Simulation summary

Compound; Case; Theory; Remark; Result
outward diffusion of S at the stepped Rh(211) surface; 1.4 S atoms/nm², from its most stable site 2.15 to 4.3 Å deep to that up to 2.15 Å deep; rev-vdW-DF2; "not checked against measurements; metastable, as a structure with a displaced host atom lies lower; the saddle leads to a state with a displaced host atom; not the effective barrier, as the route passes a lower minimum that would trap the atom"; saddle-point energy relative to the initial site, ZPE not included 0.32 eV
non-crystalline In–Ga–Zn oxide with [In]:[Ga]:[Zn] = 1:2:1; "O atom (bonded to 1 Ga and 2 Zn; 2.53 Å from the defect) at interstitial H (charge -1; as H on metal; nearest metals Ga at 1.6 Å, Ga at 1.8 Å, Ga at 2.8 Å, In at 3.0 Å and Ga at 3.2 Å)"; HSE06 on r2SCAN geometries; "such values missed their lab check; a learned potential made the glass; usually not the lowest form at this charge"; ¹⁷O quadrupolar coupling constant C_Q 5.89 MHz